{"formula": "RbWSbO6", "sg": "Ima2", "xc": "HSE", "calculated band-gap energy [eV]": 4.41}
{"formula": "ordered Mg0.5Zn1.5IrSi", "sg": "P3m1", "xc": "r²SCAN", "wavelength of the reflectance dip [nm]": 450, "R at the reflectance dip [%]": 41}
{"formula": "Mg2AgSn", "sg": "P21/m", "xc": "r²SCAN", "formation enthalpy [eV/atom]": -0.13}
{"formula": "La3YCu2O8", "sg": "P4mm", "xc": "r²SCAN", "Pugh's ratio B/G": 2.36, "P-wave velocity V_P [km/s]": 5.88, "transverse elastic wave velocity v_t [km/s]": 3.06, "v_m [km/s]": 3.42, "T_Debye [K]": 425, "minimum lattice thermal conductivity [W/m-K]": 1.2}